formula; theory; remark; energy change on segregation from the lowest-energy site in bulk Cu (negative if energetically favourable) [eV]
Mn diffusing along the Σ11 (113)[1-10] STGB of fcc Cu; RPBE; the same calculation in r2SCAN missed its lab check; -0.07